First-principles data

amorphous HfO2 with a surface fluorine density of 6.7 nm⁻², C atom (bonded to 3 H and In; C-In 2.14 Å) of intact adsorbed InMe3, at a coverage of 0.84/nm²
functional: HSE06 ΔSCF on r2SCAN+rVV10 geometries
remark: its lab check passed, but had no case like this; one small patch, and a learned potential made the glass; the surface is metastable, as it has a lower form
C 1s BE (vs. E_vac of the adsorbate-free surface, one-point calibration to experiment): 288.91 eV

α-cristobalite SiO2(101) with 4.9 single silanols per nm², C atom (in a molecule with no bond to the surface; bonded to 3 H and C) of intact adsorbed (1,3-cyclohexadiene)(methylcyclopentadienyl)iridium, coverage 0.61 per nm²
functional: r2SCAN ΔSCF on r2SCAN+rVV10 geometries
remark: its lab check passed, but had no case like this
C 1s BE (vs. E_vac of the adsorbate-free surface, one-point calibration to experiment): 290.32 eV